{"compound": "MgSeO₄ (magnesium selenate)", "space_group": "I-4, tetragonal", "system": "-1.5% biaxial strain in the (001) plane", "method": "DFT (r2SCAN)", "remark": "without LO-TO splitting", "top optical phonon [cm-1]": 914}